Task: estimate the LAK result for Ta2NbAsP2 in Amm2 (-3% uniaxial strain along [001]).
Answer: density of states within about 0.2 eV of the Fermi energy 0.134 states/eV per atom

Q: What does PBEsol give for WNi6Sn in P4/mmm, no. 123?
A: The density of states within about 0.2 eV of the Fermi energy is 0.949 states/eV per atom, the G_H is 84.23 GPa, the Young's modulus (Voigt–Reuss–Hill average) is 223.8 GPa, the C11 is 306.1 GPa, the C12 is 180.5 GPa and the C13 is 175.1 GPa.